Computed values

HSE06 gives the V_SiH_2 complex near the SiO2/Si0.75Ge0.25(001) interface with the Si0.75Ge0.25 strained to Si (0.9 Å into the Si0.75Ge0.25 from interface 1) (remark: one site in one model; one charge is only metastable; includes a wider rearrangement of the stack; this method missed its lab check) a trap energy E_T − E_V for the +1/0 transition, with respect to the Si0.75Ge0.25 valence band of -1.32 eV.